Computed values

When gaseous MoOF2 (name: difluorooxomolybdenum) is calculated with ωB97X-D3(BJ), the zero-point energy is 0.184 eV.

When gaseous NbOF3⁻ (doublet, anion of: trifluorooxoniobium) is calculated with ωB97X-D3(BJ), the zero-point energy is 0.215 eV, the lowest harmonic wavenumber is 95 cm-1 and the highest harmonic wavenumber is 964 cm-1.

When gaseous MgMe (name: methylmagnesium) is calculated with ωB97X-D3(BJ), the zero-point energy is 0.919 eV, the lowest harmonic wavenumber is 505 cm-1 and the highest harmonic wavenumber is 3118 cm-1.

We ran ωB97X-D3(BJ) on gaseous TaCl3(OH) (name: trichloro(hydroxo)tantalum) and found that its zero-point energy is 0.450 eV, its lowest harmonic wavenumber is 79 cm-1 and its highest harmonic wavenumber is 3938 cm-1.

When gaseous NbO2F (name: fluorodioxoniobium) is calculated with ωB97X-D3(BJ), the zero-point energy is 0.214 eV.

We ran ωB97X-D3(BJ) on gaseous GaH(NH3) (name: amminehydridogallium) and found that its zero-point energy is 1.144 eV, its lowest harmonic wavenumber is 128 cm-1 and its highest harmonic wavenumber is 3638 cm-1.

We ran ωB97X-D3(BJ) on gaseous RhMe(CO) (name: carbonyl(methyl)rhodium) and found that its zero-point energy is 1.191 eV, its lowest harmonic wavenumber is 75 cm-1 and its highest harmonic wavenumber is 3147 cm-1.

We ran ωB97X-D3(BJ) on gaseous Hf(NH2)2⁻ (doublet, anion of: diamidohafnium) (remark: more diffuse functions might bind the anion more) and found that its zero-point energy is 1.247 eV, its lowest harmonic wavenumber is 94 cm-1 and its highest harmonic wavenumber is 3648 cm-1.